Computed values

B2GP-PLYP-D3(BJ)//ωB97X-D3(BJ) run on gas-phase dissociative ionization e⁻ + TaCl5(py) → TaCl5⁺ + pyridine + 2 e⁻, py: pyridine (remark: not checked against measurements) finished: thermochemical threshold at 0 K = 11.66 eV
r²SCAN-D4//ωB97X-D3(BJ) run on reaction GeH₂(NH₃)(g) + e⁻ → GeH(NH₃)⁺(g) + H(g) + 2e⁻ (remark: not checked against measurements) finished: thermochemical threshold at 0 K = 9.42 eV
r²SCAN-D4//ωB97X-D3(BJ) run on gas-phase dissociative ionization e⁻ + ZrCp(OH)2 → ZrCp(OH)⁺ + OH + 2 e⁻ (remark: not checked against measurements) finished: thermochemical threshold at 0 K = 11.23 eV
PBE0-D3(BJ)//ωB97X-D3(BJ) run on gas-phase dissociative ionization e⁻ + Te(SiMe3)F → Te(SiMe3)⁺ + F + 2 e⁻ (remark: not checked against measurements) finished: thermochemical threshold at 0 K = 11.20 eV
ωB97M-V//ωB97X-D3(BJ) run on dissociative attachment process e + Si₂H₆ → H + Si₂H₅⁻ in the gas phase (remark: not checked against measurements) finished: thermochemical threshold at 0 K = 1.91 eV
r²SCAN-D4//ωB97X-D3(BJ) run on dissociative electron ionisation of an isolated POF₂ molecule giving neutral PF₂, O⁺ and 2 outgoing electrons (remark: not checked against measurements) finished: thermochemical threshold at 0 K = 19.01 eV
CCSD(T)//ωB97X-D3(BJ) run on the gas-phase dissociative ionization e⁻ + La(SiH3)3 → La(SiH3)2 + SiH3⁺ + 2 e⁻ (remark: not checked against measurements) finished: thermochemical threshold at 0 K = 10.41 eV
PBE0-D3(BJ)//ωB97X-D3(BJ) run on dissociative (e,2e) ionization of gas-phase Co(SiCl₃)(CO) to CO⁺ and neutral Co(SiCl₃) (remark: not checked against measurements) finished: thermochemical threshold at 0 K = 15.48 eV
CCSD(T)//ωB97X-D3(BJ) run on gas-phase ion-pair formation e⁻ + nPrCHO → CH2CH2CHO⁺ (much stretched) + CH3⁻ + e⁻, parent molecule: butanal (remark: not checked against measurements; DFT may falsely share the charge between the ion's pieces) finished: thermochemical threshold at 0 K = 11.83 eV
r²SCAN-D4//ωB97X-D3(BJ) run on gas-phase dissociative electron attachment e⁻ + BMe(AsH3) → B(AsH3)⁻ (as loosely held pieces) + CH3 (remark: not checked against measurements; a ground state's spin is unsure) finished: thermochemical threshold at 0 K = 2.34 eV
r²SCAN-D4//ωB97X-D3(BJ) run on gas-phase dissociative electron attachment e⁻ + MoOCl(NMe2) → MoOCl⁻ + NMe2 (remark: not checked against measurements; a ground state's spin is unsure) finished: thermochemical threshold at 0 K = 1.99 eV
CCSD(T)//ωB97X-D3(BJ) run on gas-phase dissociative ionization e⁻ + P(OMe)2 → P(OMe) + OCH3⁺ (rearranged) + 2 e⁻ (remark: not checked against measurements) finished: thermochemical threshold at 0 K = 10.74 eV